DFT results

Ba3In2(PO4)4(0 1 0) surface [P21/c], terminated by 2 O over O, from the bulk band edges by r²SCAN → electron affinity 2.0 eV
Ba3Sr2Au4Zn2 [P-3m1] by r2SCAN+rVV10 → layer strain when freed 0.0 %, layer spacing in the crystal 19.63 Å, shortest contact between layers 4.34 Å
Ta1.5Fe0.5B [I4/mcm], chemically disordered alloy by r²SCAN (remark: The cell didn't keep the structure that is given, since the atoms of one kind of site moved 0.27 Å together, so its values are those of a distorted form) → volume 13 Å³/atom
brownmillerite barium indate, oxygen vacancy, site 8c at 0.01 0.75 0.25 by DD-RSH-CAM (remark: further charges may be stable) → transition level above valence band (+2/+1) 2.58 eV, transition level below conduction band (+2/+1) 0.69 eV
BaAgP3O9 [P212121], interstitial H, in the growth that favours it most by r2SCAN with HSE06 band edges → formation energy with Fermi level at valence band top (charge +1) -0.88 eV, formation energy with Fermi level at valence band top (charge -1) 5.31 eV
2H-molybdenum(IV) sulfide, iron in an interstitial position, in the growth that favours it most by r2SCAN+rVV10 with HSE06 band edges → formation energy with Fermi level at valence band top (charge +2) 0.82 eV, formation energy with Fermi level at valence band top (charge +1) 0.93 eV, formation energy with Fermi level at valence band top (charge 0) 1.76 eV, formation energy with Fermi level at valence band top (charge -1) 3.03 eV, formation energy with Fermi level at valence band top (charge -2) 4.41 eV
InAl7N8 [Cm], neutral Al vacancy, site 4b at 0.34 0.25 0.18, Al-rich by r²SCAN → defect formation energy 9.3 eV
EuPt2 [Fd-3m], (100) surface, ending in half a plane of Eu over 2 Pt by r²SCAN → tensile surface stress averaged over directions 1.4 N/m
stannite Cu2HgGeS4(1 0 1) surface, terminated by half a layer of Hg over S, from the bulk band edges by r²SCAN → electron affinity 4.7 eV
Bi6HfO8(PO4)2 [C2], fluorine substituting for oxygen, site 2b at 0 0.76 0.5 by r2SCAN with HSE06 band edges → transition level above valence band (+1/0) 3.83 eV, transition level below conduction band (+1/0) 0.28 eV, transition level above valence band (0/-1) 3.86 eV, transition level below conduction band (0/-1) 0.26 eV
CuGaTeS [Cc], sulfur-on-tellurium antisite defect, in the growth that favours it most by r2SCAN with HSE06 band edges → formation energy with Fermi level at valence band top (charge 0) 0.20 eV, formation energy with Fermi level at valence band top (charge -1) 2.18 eV, formation energy with Fermi level at valence band top (charge -2) 4.00 eV
GaAl2N3(1 0 1) surface [Cm], terminated by Al3N3 over Ga2AlN3 and, on the other side, terminated by Ga2AlN3 over Al3N3 by r²SCAN → mean surface energy 2.22 J/m², filled surface states above valence top 0.36 eV, empty surface states below conduction bottom 0.72 eV, mean tensile surface stress averaged over directions -1.7 N/m
SrHgPb [P63mc], neutral Hg vacancy, Hg-rich by r²SCAN → defect formation energy 0.6 eV
full-Heusler Fe2TiSi, phosphorus substituting for silicon, in the growth that favours it most by r2SCAN with HSE06 band edges → formation energy with Fermi level in mid gap 1.50 eV
Ba2SmNbO6 [Fm-3m], (111) surface, ending in half a plane of Sm over Ba, from the bulk band edges by HSE (remark: 4f levels left out) → ionization energy 3.8 eV
Be2TeSe [I-42d], beryllium vacancy by r2SCAN with HSE06 band edges (remark: further charges may be stable) → zero phonon line (electron capture at charge -1) 1.52 eV, relaxation energy (electron capture at charge -1) 0.21 eV, mean phonon energy (electron capture at charge -1) 48 meV, lower bound on the Huang Rhys factor (electron capture at charge -1) 4.4, classical barrier to nonradiative capture (electron capture at charge -1) 1.98 eV, emission peak if radiative (electron capture at charge -1) 1.30 eV
defect chalcopyrite cadmium gallium selenide(1 0 2) surface, terminated by CdGa2Se3 over Se and, on the other side, terminated by Se over CdGa2Se3 by r2SCAN+rVV10 → mean surface energy 0.63 J/m², filled surface states above valence top 0.69 eV, mean tensile surface stress averaged over directions 0.2 N/m
α-gallium orthoarsenate, chlorine substituting for oxygen, site 6c at 0.1 0.7 0.79, in the growth that favours it most by r2SCAN with HSE06 band edges → formation energy with Fermi level in mid gap 1.13 eV
CuAu-ordered copper indium sulfide [P-4m2], vanadium substituting for copper by r2SCAN with HSE06 band edges (remark: further charges may be stable) → transition level above valence band (+2/+1) 0.60 eV, transition level below conduction band (+2/+1) 0.53 eV
rutile stannic oxide [P42/mnm], oxygen self-interstitial by r2SCAN with HSE06 band edges → transition level above valence band (+2/+1) 0.20 eV, transition level below conduction band (+2/+1) 2.64 eV, transition level above valence band (+1/0) 0.77 eV, transition level below conduction band (+1/0) 2.07 eV
Na2PdO2 [Immm], palladium vacancy by r2SCAN with HSE06 band edges (remark: further charges may be stable) → transition level above valence band (0/-1) 0.96 eV, transition level below conduction band (0/-1) 2.15 eV, transition level above valence band (-1/-2) 2.12 eV, transition level below conduction band (-1/-2) 0.99 eV
tritin tetroxide [P21/c], chlorine substituting for oxygen, site 4e at 0.23 0.68 0.5, in the growth that favours it most by r2SCAN+rVV10 with HSE06 band edges → formation energy with Fermi level at valence band top (charge +1) -0.01 eV, formation energy with Fermi level at valence band top (charge 0) 2.08 eV, formation energy with Fermi level at valence band top (charge -1) 4.46 eV
Sr2Ge2Se5 [P21/c], nitrogen substituting for selenium, site 4e at 0.1 0.09 0.94 by r2SCAN+rVV10 with HSE06 band edges → unpaired electrons (charge +1) 0.00, unpaired electrons (charge 0) 1, unpaired electrons (charge -1) 0.00
alpha-protactinium(1 1 0) surface, terminated by Pa over Pa by r²SCAN → outer atoms move out from slab middle (Pa) -0.05 Å